Compound, Case, Functional, Remark, Harmonic wavenumber [cm-1], Harmonic wavenumber with D in place of H [cm-1]
α-cristobalite SiO2(101) with 4.9 single silanols per nm², "band of the Al-O stretch of OH bonded to Al (mixed with the Si-O stretch of OH bonded to Al and Si; one mode per cell) at the reacting site after the step Al-O-H* + Hf(NMe2)4 → Al-O-Hf(NMe2)3* + HNMe2 (earlier: AlMe3 monomer binds at O-H and loses Me as CH4, then H2O replaces the grafted group's Me with OH, releasing CH4 (twice)), 1.6 nm² cell", r2SCAN+rVV10, such values missed their lab check in r2SCAN+rVV10; the product may have lower forms, 795, 781
(0001)-oriented β-Si3N4 with 6.0 NH2 and 6.0 NH surface species per nm², "band of the antisymmetric N-H stretch of hydrogen-bonded NH2 bonded to Hf and Si (one mode per cell) at the reacting site before the step N-H* + N-HfCl3* → (N)2HfCl2* + HCl (earlier: HfCl4 binds at N-H and loses Cl as HCl), 1.5 nm² supercell", r2SCAN+rVV10, such values missed their lab check in r2SCAN+rVV10, 3467, 2549